Simulation summary

compound & symmetry & functional & remark & energy of mixing ΔE$_{mix}$ (reference states: BaSr$_{2}$Ag$_{3}$O$_{6}$ and BaCa$_{2}$Ag$_{3}$O$_{6}$, both in space group C2/m) [meV per atom] \\
\hline
Ag3 Ba1 Ca1 O6 Sr1 & Cm & LAK & doubtful: it includes the strain energy of another functional's geometry & 0.337 \\